Calculated properties

crystal & symmetry & theory & result \\
\hline
EuMg$_{2}$ & #191 & PBEsol+SOC & net spin moment 2.39 μ_B/atom \\
Ir$_{3}$Co$_{4}$ & #71 & PBEsol & first-shell Co bond distance (max.) 2.606 Å \\